First-principles data

Task: estimate the HSE06 hybrid DFT result for SrPbTe₂ (space group #162).
Answer: ΔH_mix relative to SrTe (P63/mmc) and PbTe (P63/mmc) 1.720 meV/atom